DFT results

MoReS₄ (P6̄m2, No. 187) | PBE+D3(BJ) | energy of formation -0.69 eV per atom
PdNb2S3Se3, sheet, +2.4% biaxial strain in its plane | DFT (r2SCAN) (remark: doubtful) | work function 5.56 eV
TiNbSi₄ (Pmma, No. 51), ε_biax = -4.5% in the (001) plane | PET-OMat-S (machine-learned potential) | volume 14.1 Å³ per atom
ordered Si₀.₅Ge₀.₅ (I4̄m2, No. 119) | DFT (LDA) | energy of formation 0.24 eV per atom
CaCrCl₅ (C2/c, No. 15) | DFT (PBEsol) | energy of formation -1.62 eV per atom
GeS2 (P42/nmc) | PBE+D3(BJ) (remark: without LO-TO splitting) | top optical phonon 450 cm⁻¹
Pd₆GeSi₂ (P6̄2m, No. 189) | DFT (LDA) | density of states within about 0.2 eV of the Fermi level 0.221 states/eV per atom
VS2, sheet, on the lattice of WS2 | LDA (VWN) | largest spin moment on one atom 0.547 μB